{"formula": "gallium zinc oxide (amorphous, 1 Ga per 5 Zn)", "case": "Zn atom (bonded to 4 O; 3.52 Å from the defect) at an O vacancy holding one H (charge +1; as H on metal; the missing O was bonded to 1 Ga and 2 Zn; nearest metals Zn at 1.7 Å, Zn at 1.8 Å, Ga at 2.9 Å, Zn at 3.0 Å and Zn at 3.5 Å)", "xc": "LAK on r2SCAN geometries", "remark": "such values missed their lab check; a learned potential made the glass; the sign means little, as η is near 1", "⁶⁷Zn quadrupole coupling constant (C_Q) [MHz]": -17.3}
{"formula": "indium gallium oxide (amorphous, 1 In per 2 Ga)", "case": "O atom (bonded to 3 Ga; 2.51 Å from the defect) at an O vacancy with one H 3.6 Å away (charge -1; as H on metal; the missing O was bonded to 1 In and 2 Ga; the metals nearest to the vacant site are In at 1.5 Å, Ga at 1.7 Å, In at 2.5 Å, Ga at 3.0 Å and Ga at 3.3 Å)", "xc": "DFT-r2SCAN", "remark": "not checked against measurements; a learned potential made the glass; metals trap two of the electrons, and in HSE06 such forms are almost never as stable as charge +1; without the cell's charged background, about 0.2 eV higher per unit of positive charge; with the core hole its sign may differ", "O 1s XPS binding energy shift (initial-state approximation) referenced to the mean of all O sites in the defect-free film [eV]": -0.38, "initial-state O 1s core-level binding energy shift relative to the same atom in the defect-free structure [eV]": 0.23}
{"formula": "hexagonal NbB2", "sg": "P6/mmm", "case": "vacancy-assisted Ti migration, on the Nb sublattice, in a pair with one Nb vacancy", "xc": "DFT-r2SCAN", "remark": "not checked against measurements; the ideal crystal is unstable in this method", "solute–vacancy binding energy (positive = attractive) [eV]": 0.00}
{"formula": "the second transition state in the aqueous cleavage of the Si-Si bond of SiF3-Si(SiH3)2GeH3 (a cluster model of SiGe) by F⁻", "case": "3 further explicit waters, etchant at 1 mol/L, associative path; at this point: Si-O forms", "xc": "B3LYP-D4/C-PCM", "interatomic distance r(Si-Si) for the bond to the departing group [angstrom]": 2.367, "magnitude of the imaginary vibrational frequency [cm⁻¹]": 60, "Si···O distance for the bond being formed [angstrom]": 2.656, "angle between the forming bond and the leaving-group bond [°]": 81}
{"formula": "A-La2O3", "case": "Ti incorporated on the La sublattice (Ti_La), charge +2, spin 1/2, about Cs symmetry, nucleus: La with 7 O at 2.34 to 2.80 Å, 2.8 Å from the atom with the most spin, mean of 2 alike", "xc": "DD-PBE0 on HSE06 geometries", "Voronoi atomic spin population ρ [electrons]": -0.004}
{"formula": "gaseous Si(OH)2(OMe)2", "case": "name: dihydroxydimethoxysilane", "xc": "binary-encounter-Bethe (BEB) theory on G0W0 levels//ωB97X-D3(BJ)", "remark": "not checked against measurements", "electron impact energy at maximum σ_ion [eV]": 86}
{"formula": "rutile TiO2", "case": "Pd incorporated on the Ti sublattice (Pd_Ti), charge +1, spin 1/2, about C1 symmetry, nucleus: O with 3 Ti at 1.92 to 2.03 Å, 2.74 Å from the atom with the most spin, mean of 2 alike", "xc": "DFT-HSE06", "remark": "a lower, rearranged state exists", "p-orbital spin population in the atom's PAW sphere [electrons]": 0.025}
{"formula": "beta-Si3N4", "sg": "P63/m", "case": "C–Ti defect pair (C_Si–Ti_Si), total magnetic moment 0 μB for q = -2 and 1 μB for q = -3, metastable configuration at q = -2", "xc": "DFT-r2SCAN", "remark": "it has rearranged away from the named sites; such values missed their lab check", "emission FWHM at 0 K for hole capture in charge state -3 [eV]": 0.53}
{"formula": "gaseous SbCl2(NCO)", "case": "name: dichloro(isocyanato)antimony", "xc": "binary-encounter-Bethe (BEB) theory on G0W0 levels//ωB97X-D3(BJ)", "remark": "not checked against measurements", "total cross section for ionization by electron impact at 100 eV [Å²]": 14.7, "total cross section for ionization by electron impact at 200 eV [Å²]": 11.6, "total cross section for ionization by electron impact at 500 eV [Å²]": 6.78, "total cross section for ionization by electron impact at 1000 eV [Å²]": 4.10}
{"formula": "CF3/Ir(100) adsorption system", "xc": "rev-vdW-DF2", "remark": "this method missed its lab check", "formation energy relative to HF(g), CH4(g) and H2(g) [eV]": 1.93}
{"formula": "amorphous InGaZnO_x (In/Ga/Zn molar ratio 1/1/2)", "case": "In atom (with a share of the trapped electrons; neighbours O at 2.14, 2.16, 2.18 and 2.32 Å; nearest metal Ga at 2.58 Å; 4.2 Å from the defect) at interstitial H (charge -1; as a hydroxyl; nearest metals Zn at 2.5 Å, Ga at 2.5 Å, Zn at 2.6 Å, Ga at 2.7 Å and Zn at 2.8 Å)", "xc": "LAK on r2SCAN geometries", "remark": "such values missed their lab check, which had only other elements; a learned potential made the glass; metals trap two of the electrons, and in HSE06 such forms are almost never as stable as charge +1; includes a lasting rearrangement of the glass", "quadrupole coupling constant C_Q of ¹¹⁵In [MHz]": 249, "asymmetry η_Q of the quadrupole coupling tensor": 0.75}
{"formula": "gaseous ClF", "case": "name: chlorine monofluoride", "xc": "binary-encounter-Bethe (BEB) theory on G0W0 levels//ωB97X-D3(BJ)", "remark": "this method missed its lab check", "maximum of the total ionization cross section σ_ion(E) for electron collisions [Å²]": 4.28}
{"formula": "AlN(0001) surface with three F atoms per four surface Al atoms", "case": "C atom (bonded to 3 H and Al) of intact adsorbed AlMe2Cl, areal coverage of 1.00 per square nanometer", "xc": "r2SCAN+rVV10", "remark": "the slab has an unscreened polarization field; at best metastable, as a reacted form is lower; a bond of the surface opens", "C-H bond distance [angstrom]": 1.09, "C-Al bond distance [angstrom]": 1.91, "z coordinate relative to the highest non-hydrogen atom of the slab without adsorbate [angstrom]": 2.8}
{"formula": "a-SiO2 surface at a coverage of 4.1 OH/nm²", "case": "band of the bend of OH bonded to Si (mixed with the Si-O stretch of OH bonded to Si; motion of the slab's own bonds; the 3rd highest in wavenumber of 3 such; 2 modes per cell) at the reacting site before the step O-H* + SiMe3(OMe) → O-SiMe2(OMe)* + CH4, 1.5 nm² surface cell", "xc": "r2SCAN+rVV10", "remark": "one small patch, and a learned potential made the glass", "relative contribution of the named vibration to the band [%]": 59}
{"formula": "gas-phase silyl group transfer between W(CH3)6 and Si2H6 producing W(SiH3)(CH3)5 and SiH3CH3", "xc": "r2SCAN-D4//ωB97X-D3(BJ)", "remark": "not checked against measurements", "heat of reaction ΔH at 298 K [kJ/mol]": -50.5}
{"formula": "Cl interstitial in amorphous In-Ga-Zn-O (In:Ga:Zn = 5:1:3)", "case": "averaged over sites, Fermi level at E_C, chemical potential from ½Cl2", "xc": "DFT-r2SCAN", "remark": "a learned potential made the glass; not checked against measurements", "E_form, charge state -1 [eV]": -0.57}
{"formula": "gaseous CoCp(CO)(SMe2)", "case": "name: carbonyl(cyclopentadienyl)(dimethyl sulfide)cobalt", "xc": "B2GP-PLYP-D3(BJ)//ωB97X-D3(BJ)", "remark": "not checked against measurements; the double hybrid and the other functionals disagree; a ground state's spin is unsure", "adiabatic ionization energy [eV]": 6.86, "adiabatic electron affinity (anion is a weakly bound complex of fragments) [eV]": -0.94}
{"formula": "Hf0.5Zr0.5O2:Sn (Pca2₁, Sn on 6.25% of cation sites)", "case": "on a (111) polar-phase template at +2% epitaxial strain, in its own energetically favored orientation, one Hf15Zr15Sn2O64 quasirandom configuration", "xc": "r2SCAN+rVV10", "remark": "not checked against measurements", "calculated energy gap (counting any defect levels) [eV]": 4.3}
{"formula": "B at the coincidence interface of Cu(111) with Ti-terminated TiN(111)", "case": "one solute atom per 0.66 nm², matched at 4:3 surface cells, rotated by 30°, TiN strained by -2.4% and -2.4%", "xc": "RPBE", "remark": "not checked against measurements; an idealized interface, with no sites tried inside the TiN", "E_seg at the most stable segregation site, relative to an interstitial site in bulk Cu (negative if bound) [eV]": -1.25}
{"formula": "an N dangling bond (backed by three Ga) with added Cl near the interface of Si3N4 on the polar faces of Al0.25Ga0.75N", "case": "1.0 Å into the Al0.25Ga0.75N from interface 2, the N face, (000-1), of Al0.25Ga0.75N against Si3N4", "xc": "TASK", "remark": "one site in one model; a lower structure may be missing; the passivant also bonds to other atoms; the same calculation in HSE06 missed its lab check", "thermodynamic charge transition level ε(+2/+1) referenced to the Al0.25Ga0.75N valence band maximum [eV]": 0.39, "thermodynamic charge transition level ε(+1/0) referenced to the Al0.25Ga0.75N valence band maximum [eV]": 0.80}
{"formula": "the first transition state in the aqueous oxidation of the Ge-Ge bond of Ge(GeH3)(OH)F-GeH3 (a cluster model of germanium) by HO2⁻", "case": "3 further explicit waters, etchant at 1 mol/L, multistep oxidation; at this point: Ge-O forms", "xc": "ωB97M-V/SMD//B3LYP-D4", "WBI(Ge–Ge_leaving)": 0.93, "IAO charge on the central Ge atom [e]": 0.95, "leaving Ge atom charge (IAO) [e]": 0.27}
{"formula": "bond-breaking step CH3CH2I* → CH2CH2I* + H* on iodine-precovered ruthenium (0001), 4.9 I nm⁻²", "case": "supercell area of 1.02 nm²", "xc": "rev-vdW-DF2", "remark": "this method missed its lab check on clean surfaces' barriers; the clean surface's value is doubtful", "transition-state destabilisation relative to the clean surface, both energies referenced to the gas (positive = less stable) [eV]": 1.67}
{"formula": "InSb (F-43m) with Zn on 6.25% of the In sites (9.0×10²⁰ cm⁻³)", "case": "periodic array of neutral dopants, at the undoped r2SCAN+rVV10 lattice, no spin-orbit coupling", "xc": "HSE06 on r2SCAN geometries", "remark": "not checked against measurements", "Fermi velocity relative to that of the undoped band, corrected for supercell zone folding": 1, "Fermi-surface spectral weight of the unfolded band [%]": 97, "zinc admixture in the band at the Fermi energy [%]": 1.7, "fraction of the band on the replaced host atom prior to doping, at the Fermi surface [%]": 1.3}
{"formula": "gallium zinc oxide (amorphous, 5 Ga per 1 Zn)", "case": "Ga atom (bonded to 5 O at 1.83 to 2.18 Å), pristine, quenched model 4", "xc": "r2SCAN with semicore states", "remark": "such values missed their lab check; a learned potential made the glass", "⁷¹Ga NMR quadrupolar coupling parameter C_Q [MHz]": -11.8}
{"formula": "Ni(111) carrying one adatom", "case": "reaction Ni* + 2 HCl(g) + TMEDA(g) → NiCl2(TMEDA)(g) + H2(g) (TMEDA = tetramethylethylenediamine) at the added Ni atom (originally bonded to 3 Ni), 1.30 nm² supercell", "xc": "RPBE//r2SCAN+rVV10", "remark": "not checked against measurements", "overall reaction energy per atom removed [eV]": -1.35}
{"formula": "c-Si", "case": "Bi–Si defect pair (Bi_Si–Si_i), total magnetic moment 1 μB for q = +2 and 0 μB for q = +1, metastable configuration at q = +2", "xc": "DFT-r2SCAN", "remark": "one charge is never the lowest (negative U); the pair isn't bound at some charges", "ΔQ in the one-dimensional configuration coordinate diagram (+2/+1) [amu^½ Å]": 8.00, "maximum atomic displacement between charge states +2 and +1 [angstrom]": 1.18}
{"formula": "bare a-Al2O3", "case": "C atom (in C2H3O2; bonded to 2 O and C) of reacted acetic acid (split into C2H3O2 (on Al) and H (on O)), areal coverage of 0.90 per square nanometer", "xc": "r2SCAN ΔSCF on r2SCAN+rVV10 geometries", "remark": "not checked against measurements; one small patch, and a learned potential made the glass; other products may be lower", "initial-state C 1s binding energy shift with respect to C bound to 2 O and another C in gaseous AcOH [eV]": 0.48}
{"formula": "B replacing one Si atom near the interface of the Si4O5N2/Si(001) stack after H addition", "case": "1.1 Å from interface 1 on the Si side", "xc": "DFT-r2SCAN", "remark": "one site in one model; one charge is only metastable; includes a wider rearrangement of the stack; the same calculation in HSE06 missed its lab check", "defect level (+2/+1) above E_V of silicon [eV]": 1.46, "defect level (+1/0) above E_V of silicon [eV]": -2.50}
{"formula": "slab model of the antipolar orthorhombic Pbca Hf0.5Zr0.5O2 (100) surface (free-standing, 6 cation layers)", "case": "1 HF adsorbed on each side of the slab per 27 Å² cell, Hf and Zr on alternating planes, indexed to a 10.0 × 5.2 × 5.1 Å bulk cell", "xc": "r2SCAN+rVV10", "remark": "not checked against measurements", "cation interlayer relaxation Δd_1,2 vs. bulk (counted from the surface inward, top and bottom averaged) [%]": -0.2, "cation interlayer relaxation Δd_2,3 vs. bulk (counted from the surface inward, top and bottom averaged) [%]": 0.0, "cation interlayer relaxation Δd_3,4 vs. bulk (counted from the surface inward, top and bottom averaged) [%]": -0.1}
{"formula": "a 4-atom Nb cluster on TiN(111), with a full layer of NH in the places of the next N", "case": "lowest heaped or upright form", "xc": "r2SCAN+rVV10", "remark": "an idealized termination", "shortest Nb-Nb bond length in the cluster [angstrom]": 2.63, "shortest interatomic distance to N in the surface [angstrom]": 2.08, "sum of the Bader charges of the cluster atoms [e]": 2.84, "total Hirshfeld spin moment of the cluster [Bohr magnetons]": 1.7, "cluster–support adhesion energy, E_adh (gas-phase cluster fixed in the adsorbed geometry as reference, positive for binding) [eV]": 8.70}
{"formula": "indium zinc oxide (amorphous, 1 In per 5 Zn)", "case": "O atom (bonded to 2 In and 2 Zn; 2.65 Å from the defect) at an O vacancy (charge +2; the missing O was bonded to 1 In and 3 Zn; nearest metals Zn at 1.7 Å, Zn at 1.9 Å, Zn at 2.5 Å, In at 2.7 Å and Zn at 3.3 Å)", "xc": "LAK on r2SCAN geometries", "remark": "such values missed their lab check; a learned potential made the glass; includes a lasting rearrangement of the glass", "NQCC C_Q for ¹⁷O [MHz]": 1.69}
{"formula": "Ni2Al3", "sg": "P-3m1", "case": "Sb migration by the vacancy mechanism, on Al's site, paired with a vacancy of Al, rich limits set by the pure elements or spontaneous vacancies, ignoring other compounds", "xc": "DFT-r2SCAN", "remark": "this method missed its lab check; an upper bound; diffusion in real samples may be far faster", "activation energy of diffusion with equilibrium vacancies, Ni-rich [eV]": 2.81, "activation energy of diffusion with equilibrium vacancies, Al-rich [eV]": 3.87}